Relaxed structures from a DFT study of N on P's site next to a vacancy of Ga in GaP (F-43m)

They can include metastable forms, forms that only their symmetry keeps from distorting, and reference structures, such as a clean host or a free molecule. Many lattices were held, and may come from another functional. Learned potentials proposed many of the starting structures, and made any amorphous part.

A supercell with the defect (107 Ga, 1 N and 107 P atoms, charge -3), relaxed in r2SCAN:
215
Lattice="0 0 16.3558 0 16.3559 0 -16.3559 0 0" pbc="T T T"
Ga -5.41 0 0
Ga -8.17 2.718 0.001
Ga -10.911 5.444 0.005
Ga -13.638 8.186 0
Ga -8.175 8.18 0
Ga -2.716 8.182 0.003
Ga -5.432 10.924 0.018
Ga 0 10.945 -0.001
Ga -8.174 13.64 0.003
Ga -13.702 2.654 0.066
Ga -2.555 13.802 0.245
P -15.126 1.237 1.219
P -12.277 4.079 1.349
P -15.064 12.367 1.348
P -12.304 15.006 1.349
P -3.991 1.293 1.351
P -9.544 1.361 1.359
P -6.783 4.059 1.367
P -1.351 4.055 1.353
P -14.995 6.813 1.359
P -9.54 6.816 1.364
P -4.081 6.809 1.363
P -6.811 9.545 1.364
P -12.297 9.574 1.366
P -1.364 9.556 1.363
P -9.548 12.276 1.362
P -4.07 12.286 1.361
P -6.8 14.992 1.363
N -1.607 14.75 1.606
Ga -13.712 0.086 2.64
Ga -16.272 2.649 2.644
Ga -0.245 13.802 2.554
Ga -2.555 16.111 2.555
Ga -10.92 2.722 2.72
Ga -5.38 2.66 2.698
Ga -13.634 5.437 2.72
Ga -8.165 5.434 2.718
Ga -2.699 5.424 2.699
Ga -10.922 8.192 2.717
Ga -5.447 8.173 2.722
Ga -0.004 8.183 2.716
Ga -8.184 10.91 2.722
Ga -2.736 10.92 2.736
Ga -13.697 10.977 2.696
Ga -5.436 13.62 2.736
Ga -10.935 13.659 2.697
Ga -8.174 16.353 2.716
P -1.35 1.295 3.99
P -15.064 15.008 3.989
P -12.28 1.352 4.074
P -6.799 1.355 4.078
P -15.003 4.079 4.076
P -9.539 4.084 4.083
P -4.073 4.071 4.073
P -12.272 6.817 4.083
P -6.812 6.807 4.087
P -1.363 6.81 4.082
P -9.55 9.545 4.086
P -4.093 9.534 4.093
P -15.001 9.558 4.078
P -12.286 12.285 4.071
P -6.823 12.264 4.092
P -1.362 12.286 4.069
P -9.548 14.994 4.08
P -4.07 14.994 4.07
Ga -10.918 0.007 5.437
Ga 0 0.001 5.411
Ga -13.631 2.725 5.433
Ga -8.17 2.717 5.439
Ga -2.698 2.66 5.38
Ga -16.351 5.439 5.438
Ga -5.439 5.433 5.439
Ga -10.905 5.451 5.444
Ga -13.639 8.187 5.438
Ga -8.18 8.177 5.446
Ga -2.723 8.173 5.448
Ga -10.924 10.919 5.437
Ga -0.019 10.924 5.431
Ga -8.184 13.634 5.446
Ga -2.736 13.62 5.436
Ga -13.697 13.66 5.379
Ga -5.432 16.338 5.432
Ga -5.453 10.903 5.452
P -14.996 1.36 6.801
P -9.539 1.358 6.808
P -4.078 1.355 6.799
P -12.267 4.089 6.81
P -6.81 4.082 6.811
P -1.367 4.06 6.783
P -14.997 6.817 6.809
P -9.541 6.814 6.813
P -4.086 6.806 6.812
P -12.273 9.546 6.81
P -6.818 9.538 6.818
P -1.365 9.545 6.811
P -15.001 12.278 6.798
P -9.55 12.27 6.811
P -4.093 12.263 6.822
P -12.297 14.99 6.782
P -6.811 14.992 6.81
P -1.364 14.993 6.8
Ga -13.638 -0.001 8.17
Ga -8.175 -0.001 8.175
Ga -10.905 2.723 8.174
Ga -5.438 2.717 8.171
Ga -0.001 2.718 8.171
Ga -8.175 5.448 8.175
Ga -2.718 5.433 8.166
Ga -13.633 5.45 8.174
Ga -10.908 8.181 8.174
Ga -5.447 8.176 8.18
Ga -0.002 8.18 8.175
Ga -13.639 10.918 8.169
Ga -8.18 10.91 8.179
Ga -2.723 10.908 8.183
Ga -10.922 13.639 8.164
Ga -5.447 13.634 8.183
Ga -0.004 13.64 8.173
Ga -2.716 16.352 8.174
P -12.269 1.362 9.538
P -6.807 1.357 9.54
P -1.358 1.36 9.544
P -14.993 4.087 9.539
P -9.539 4.087 9.54
P -4.081 4.082 9.541
P -12.268 6.816 9.54
P -6.812 6.813 9.542
P -1.364 6.815 9.541
P -14.997 9.547 9.538
P -9.541 9.543 9.541
P -4.086 9.543 9.55
P -12.272 12.273 9.538
P -6.811 12.269 9.549
P -1.363 12.274 9.546
P -14.995 14.997 9.543
P -9.54 14.992 9.539
P -4.081 14.993 9.546
Ga -16.353 0.002 10.933
Ga -5.436 0.005 10.919
Ga -13.646 2.709 10.921
Ga -8.173 2.722 10.906
Ga -2.719 2.72 10.921
Ga -10.907 5.448 10.908
Ga -5.443 5.449 10.906
Ga -0.005 5.443 10.913
Ga -13.633 8.181 10.905
Ga -8.175 8.181 10.907
Ga -2.717 8.19 10.922
Ga -16.351 10.917 10.916
Ga -10.905 10.912 10.905
Ga -5.439 10.917 10.922
Ga -13.634 13.636 10.919
Ga -8.165 13.638 10.922
Ga -2.699 13.657 10.932
Ga -10.911 16.351 10.911
P -4.072 1.349 12.282
P -14.992 1.362 12.292
P -9.538 1.362 12.269
P -12.268 4.087 12.268
P -6.808 4.087 12.269
P -1.347 4.076 12.28
P -14.993 6.817 12.269
P -9.539 6.816 12.268
P -4.081 6.815 12.274
P -12.267 9.545 12.267
P -6.81 9.545 12.273
P -1.367 9.573 12.296
P -15.003 12.279 12.277
P -9.539 12.273 12.272
P -4.073 12.283 12.285
P -12.277 15.007 12.276
P -6.783 14.988 12.296
P -1.351 15.003 12.3
Ga -8.17 -0.001 13.638
Ga -10.921 2.709 13.647
Ga -5.431 2.723 13.633
Ga -13.646 5.435 13.647
Ga -8.173 5.45 13.634
Ga -2.719 5.434 13.635
Ga -10.905 8.181 13.633
Ga -5.438 8.185 13.639
Ga -0.001 8.185 13.637
Ga -13.631 10.923 13.631
Ga -8.17 10.917 13.638
Ga -10.92 13.636 13.633
Ga -2.639 0.081 13.712
Ga -0.063 2.65 13.705
Ga -2.698 10.975 13.696
Ga -16.273 13.711 13.707
Ga -5.38 13.658 13.696
Ga -13.702 16.29 13.702
P -12.293 1.363 14.993
P -6.801 1.359 14.997
P -14.992 4.064 14.994
P -9.538 4.087 14.994
P -4.072 4.074 15.006
P -12.269 6.818 14.993
P -6.807 6.816 14.998
P -1.358 6.812 14.996
P -9.539 9.548 14.997
P -14.997 9.555 14.996
P -4.078 9.557 15
P -12.28 12.282 15.003
P -6.799 12.277 15
P -9.544 14.997 14.995
P -1.213 1.228 15.128
P -1.35 12.366 15.061
P -3.991 15.004 15.062
P -15.126 15.137 15.118
Ga -2.639 2.643 16.274
Ga -10.918 10.919 16.349
Ga -13.712 13.716 16.27
Ga -10.934 0.003 16.352
Ga -16.353 5.422 16.354
Ga -5.436 5.437 16.351
